Simulation summary

Sc2InN3 (Cmcm), (001) facet, 4.5 Å thick film; HSEsol; electron affinity 2.24 eV
MgY3O (C2/m); r2SCAN+rVV10; density of states within about 0.4 eV of the Fermi energy 0.601 states/eV per atom
Fe2AgS3 (P21/c); DFT (r2SCAN); magnetization M 0.79 μ_B/atom
Pd3ZnIn2 (P4/mmm); DFT (r2SCAN); ΔH_f -0.56 eV/atom
ordered Cd0.75Zn0.25S0.75Te0.25 (R3m); DFT (PBEsol); second-order elastic constant C13 42.18 GPa; second-order elastic constant C33 96.09 GPa; second-order elastic constant C44 16.20 GPa; Voigt-Reuss-Hill Poisson ratio ν_VRH 0.358; polycrystalline longitudinal sound velocity 4.018 km/s; aggregate shear-wave velocity V_S 1.889 km/s
Sc2MoGa5 (I4mm), neutral V_{Sc} center, supercell size: 32 atoms; DFT (r2SCAN); density of states within about 0.4 eV of the Fermi energy 0.369 states/eV per atom
ordered Mg0.4Cd0.4Zn0.2S (Imm2), Te_{S} center (site 5 of 5), sublattice concentration 1/15; DFT (LDA); calculated maximum gap around the Fermi energy 1.498 eV; calculated electronic gap between occupied and empty levels 1.498 eV
Zr4CoNiPt2 (Pm); hybrid DFT (HSE06); ΔH_f -0.74 eV/atom
ordered Li4OBr0.5Cl1.5 (Amm2); hybrid DFT (HSE06); density 2.378 g/cc; mean nearest-neighbour distance 2.107 Å; unit cell dimension a 5.419 Å; b-axis lattice constant 5.420 Å; lattice parameter c 13.02 Å; mean nearest-neighbour (NN) distance of bromine for a coordination number of 9 2.755 Å
Sr3InO (Pm-3m); AM05; density of states within about 0.4 eV of the Fermi energy 0.637 states/eV per atom
Cs2WO2F4 (C2/m); r2SCAN+rVV10 (remark: doubtful: it includes the strain energy of another functional's geometry); ΔH_f -2.81 eV/atom
A15 V3Al, Re_{Al} center, sublattice concentration 1/8; hybrid DFT (HSE06); density of states within about 0.4 eV of the Fermi energy 0.998 states/eV per atom
CaLa2RhS2O4 (P-1); hybrid DFT (HSE06) (remark: doubtful); calculated band-gap energy 1.03 eV
YCoRuGe2 (I-4m2), (100) facet, 10.1 Å thick film; DFT (PBEsol); density of states within about 0.2 eV of the Fermi energy 0.766 states/eV per atom
La3RuIn (P63/mmc); PET-OMat-S (machine-learned potential) (remark: without LO-TO splitting); top zone-centre optical mode 161 cm^-1
TiVC (I41md), (110) surface, 8.5 Å film; DFT (r2SCAN); mean nearest-neighbour distance 2.001 Å; geometric slab thickness excluding atomic radii 6.736 Å; separation of the closest pair of atoms 1.942 Å